With r2SCAN, we obtain for tetragonal Zr-Ru-Ir compound ZrRuIr₂ [P4/mmm] an occupation n_4d per Zr atom of 3.0, an occupied Zr 4d band centre relative to EF of -3.01 eV, an occupation n_4d per Ru atom of 7.3, an occupied Ru 4d band centre relative to EF of -2.36 eV, an occupation n_5d per Ir atom of 7.9 and an occupied Ir 5d band centre relative to EF of -3.00 eV.
Calculations on hexagonal B₆C₃Th₂Zr [P6/mmm] with r2SCAN yield an occupation n_6d per Th atom of 2.1, an occupied Th 6d band centre relative to EF of -4.47 eV, an occupation n_5f per Th atom of 0.7, an occupied Th 5f band centre relative to EF of -2.17 eV, an occupation n_4d per Zr atom of 2.8 and an occupied Zr 4d band centre relative to EF of -3.15 eV.
Calculations on monoclinic cesium rubidium chromium oxide (Cs₂RbCrO₄) [C2] with r²SCAN+U yield an occupation n_5p per Cs atom of 5.9, a mean energy of the filled cesium 5p states measured from the valence band edge of -9.42 eV, an occupation n_4p per Rb atom of 5.9, a mean energy of the filled rubidium 4p states measured from the valence band edge of -12.32 eV, an occupation n_3d per Cr atom of 4.0 and a mean energy of the filled chromium 3d states measured from the valence band edge of -4.95 eV.
Calculations on cubic cerium rhodium telluride (CeRhTe) [F4̄3m] with r2SCAN yield an occupation n_5d per Ce atom of 2.3, a mean energy of the filled cerium 5d states measured from the valence band edge of -3.02 eV, an occupation n_4f per Ce atom of 1.2, a mean energy of the filled cerium 4f states measured from the valence band edge of -0.54 eV, an occupation n_4d per Rh atom of 8.4 and a mean energy of the filled rhodium 4d states measured from the valence band edge of -2.46 eV.
With r2SCAN, we obtain for monoclinic Y-Ir-Zn compound Y₈IrZn₂ [C2/m] an occupation n_4d per Y atom of 2.2, an occupied Y 4d band centre relative to EF of -1.50 eV, an occupation n_5d per Ir atom of 8.0, an occupied Ir 5d band centre relative to EF of -2.90 eV, an occupation n_3d per Zn atom of 9.9 and an occupied Zn 3d band centre relative to EF of -7.28 eV.
With r2SCAN, we obtain for tetragonal barium palladium protactinium oxide (Ba₂PdPaO₆) [P4/mmm] an occupation n_5p per Ba atom of 5.9, an occupied Ba 5p band centre relative to EF of -12.37 eV, an occupation n_4d per Pd atom of 8.2, an occupied Pd 4d band centre relative to EF of -3.37 eV, an occupation n_6d per Pa atom of 1.7 and an occupied Pa 6d band centre relative to EF of -4.98 eV.
With r2SCAN, we obtain for Tb [Im-3m] an occupation n_5d per Tb atom of 2.1 and an occupied Tb 5d band centre relative to EF of -1.06 eV.
With r²SCAN+U, we obtain for cubic barium copper fluoride (Ba₄Cu₆F₁₉) [I23] an occupation n_5p per Ba atom of 6.0, an occupied Ba 5p band centre relative to EF of -12.39 eV, an occupation n_3d per Cu atom of 9.2, an occupied Cu 3d band centre relative to EF of -4.67 eV, an occupation n_2p per F atom of 5.7 and an occupied F 2p band centre relative to EF of -5.48 eV.
With r2SCAN, we obtain for tetragonal La-Ni-Ga compound La₂NiGa₇ [P4mm] an occupation n_4s per Ga atom of 1.0, an occupied Ga 4s band centre relative to EF of -6.61 eV, an occupation n_4p per Ga atom of 2.0 and an occupied Ga 4p band centre relative to EF of -3.42 eV.
Calculations on eta2-AlCu [C2/m] with r2SCAN yield an occupation n_3d per Cu atom of 9.7, an occupied Cu 3d band centre relative to EF of -4.23 eV, an occupation n_3p per Al atom of 2.5 and an occupied Al 3p band centre relative to EF of -4.15 eV.
With r²SCAN+rVV10, we obtain for alfredopetrovite (Al₂(SeO₃)₃·6H₂O) an occupation n_2p per O atom of 5.0 and a mean energy of the filled oxygen 2p states measured from the valence band edge of -3.10 eV.
With r2SCAN, we obtain for tetragonal lanthanum manganese rhodium silicide (LaMnRhSi₂) [I4̄m2] an occupation n_5d per La atom of 2.3, an occupied La 5d band centre relative to EF of -2.78 eV, an occupation n_4f per La atom of 0.2, an occupied La 4f band centre relative to EF of -2.13 eV, an occupation n_3d per Mn atom of 5.6 and an occupied Mn 3d band centre relative to EF of -2.98 eV.
Calculations on Sr4Se3S [P2/c] with r²SCAN+rVV10 yield an occupation n_4p per Se atom of 5.5, a mean energy of the filled selenium 4p states measured from the valence band edge of -1.14 eV, an occupation n_3p per S atom of 5.5 and a mean energy of the filled sulfur 3p states measured from the valence band edge of -1.36 eV.
With r2SCAN, we obtain for monoclinic lithium copper sulfide (Li₅CuS₃) [C2/c] an occupation n_3d per Cu atom of 9.8, a mean energy of the filled copper 3d states measured from the valence band edge of -1.26 eV, an occupation n_3p per S atom of 5.4 and a mean energy of the filled sulfur 3p states measured from the valence band edge of -3.01 eV.
With r2SCAN, we obtain for tetragonal scandium iron copper carbide (Sc₂FeCuC) [P4/mmm] an occupation n_2p per C atom of 3.6 and an occupied C 2p band centre relative to EF of -3.49 eV.
With r2SCAN, we obtain for Cu2Cr3HfS8 [Pmna] an occupation n_3d per Cu atom of 9.6, an occupied Cu 3d band centre relative to EF of -2.04 eV, an occupation n_3d per Cr atom of 4.7, an occupied Cr 3d band centre relative to EF of -2.33 eV, an occupation n_5d per Hf atom of 2.6 and an occupation n_3p per S atom of 4.7.